r²SCAN+rVV10 run on bare W(110) surface, reaction Y(MeCp)3 → C18H20Y* + H* (by C-H scission; Y(MeCp)3 = tris(methylcyclopentadienyl)yttrium) at a full inhibitor layer of aniline (bound by aniline → C6H6N* + ½ H2; 2.7 per nm²), 1.48 nm² cell (remark: the inhibitors move aside, over an unknown barrier) finished: length of the reacting C–H bond in the transition-state structure = 1.64 Å, length of the reacting H–W bond in the transition-state structure = 2.05 Å, length of the reacting C–W bond in the transition-state structure = 2.69 Å
r²SCAN+rVV10 run on bare Ru(0001) surface, reaction Ru(EtCp)2 → C14H17Ru* + H* (by C-H scission; Ru(EtCp)2 = bis(ethylcyclopentadienyl)ruthenium) at a full inhibitor layer of pinacolborane (bound by HBpin → BC6H12O2* + ½ H2; 2.5 per nm²), 1.57 nm² cell finished: length of the reacting C–H bond in the transition-state structure = 1.58 Å, length of the reacting H–Ru bond in the transition-state structure = 1.65 Å, length of the reacting C–Ru bond in the transition-state structure = 3.72 Å
r²SCAN+rVV10 run on bare Cu(111) surface, reaction Ru(EtCp)2 → C14H17Ru* + H* (by C-H scission; Ru(EtCp)2 = bis(ethylcyclopentadienyl)ruthenium) at a full inhibitor layer of butylsilane (bound by SiH3(nBu) → SiC4H11* + ½ H2; 6.1 per nm²), less one molecule per cell,, 1.48 nm² cell (remark: an unconfirmed saddle) finished: length of the reacting C–H bond in the transition-state structure = 1.81 Å, length of the reacting H–Cu bond in the transition-state structure = 1.59 Å, length of the reacting C–Cu bond in the transition-state structure = 2.30 Å